DFT results

Compound; Symmetry; Case; Functional; Result; observed
magnesium indium chloride (MgInCl3); No. 167; -; r2SCAN+rVV10; atomic volume 24.0 Å^3/atom; -
indium sulfide (InS); No. 139; -; r2SCAN+rVV10; heat of formation -0.68 eV/atom; InS (Pnnm): formation enthalpy -138.1 kJ/mol (298.15 K)
Ce2RuN3H; No. 71; -; r2SCAN; "crystal density 8.25 g/cc; E_compound − E_competing phases 6 meV/atom; cohesive energy per atom 5.56 eV/atom; total density of states (TDOS) at EF 0.68 per eV per atom"; -
Sr2ZnN2; I4/mmm; -; HSE06; "assured m*_DOS,e (HSE06) 0.40 m₀; HSE06 hole complexity factor 2.7; valence-band DOS effective mass md* from HSE06 2.10 m₀; smallest eigenvalue of the HSE06 hole effective mass tensor 0.72 m₀; smallest HSE06 direct gap between the top two valence bands near the band edge 0.04 eV; assured hole complexity factor calculated with the HSE06 hybrid functional 2.7"; -
MnBr2; I-42d; -; r2SCAN+U; "DOS effective mass of electrons mde 0.52 m₀; minimum energy separation to the next conduction band for states near the CBM 0.27 eV; electron effective mass in the lightest direction 0.55 m₀; electron effective mass in the heaviest direction 0.58 m₀; energy of the next band above the CBM at the same k-point, relative to the CBM 0.37 eV; m*_DOS,h 6.02 m₀"; -
SrZnAsP; No. 44; -; r2SCAN+rVV10; "crystal density 4.97 g/cc; cohesive energy per atom 3.41 eV/atom"; -
NaNbMoO6; Cm; -; optB86b-vdW; heat of formation -2.39 eV/atom; -
ordered YBr1.5Cl1.5; No. 146; -; r2SCAN+rVV10; "maximum zone-center phonon frequency without the nonanalytic correction 264 cm⁻¹; frequency of the most intense Raman mode in the 120–400 cm⁻¹ range 192 cm⁻¹; Raman scattering efficiency of the strongest peak in the 120–400 cm⁻¹ range 131.1 10⁻⁹ per cm and steradian; differential Raman cross-section per unit volume summed over all non-LO lines between 120 and 400 cm⁻¹ 186.7 10⁻⁹ per cm and steradian; area of the most intense Raman band in the 120–400 cm⁻¹ range as a percentage of the full-spectrum area 36 %"; -
Y-Bi compound YBi; No. 194; -; r2SCAN; atomic volume 32.1 Å^3/atom; -
thallium bismuth zirconium chloride (TlBiZr2Cl4); No. 187; -; r2SCAN+rVV10; "fraction of incident solar radiation absorbed by a flat surface 52 %; −ε′/ε″ (1550 nm) 3.27; reflectance (1550 nm) 72 %; 1550 nm reflectivity contrast between light polarizations 66 points"; -
niobium zinc carbide (Nb2ZnC); No. 194; -; r2SCAN; atomic volume 14.5 Å^3/atom; -
La4AuO4I3; Amm2; -; r2SCAN; "hole effective mass in the heaviest direction 5.86 m₀; splitting between the top two valence bands at the VBM 0.37 eV; minimum energy separation to the next conduction band for states near the CBM 0.57 eV; minimum energy spacing between the highest and second-highest valence bands near the band edge 0.20 eV; avg. in-plane mh* from r2SCAN 3.51 m₀"; -
barium tin telluride (Ba3Sn2Te2); No. 166; -; vdW-DF3-opt2; atomic volume 39.0 Å^3/atom; -
GeBrCl; No. 62; -; r2SCAN; electronic part of the relative permittivity (εel) 4.65; -
SnO2; I-42d; no spin; r2SCAN; "crystal density 3.73 g/cc; cohesive energy per atom 4.38 eV/atom"; "SnO2 (P42/mnm): density 6.99 g/cm³; SnO2 (tetragonal, P42/mnm): cohesive energy 4.7372 eV per atom (0 K)"
BeTiO3; R3c; -; r2SCAN; electronic contribution to the dielectric constant from r2SCAN 5.51; -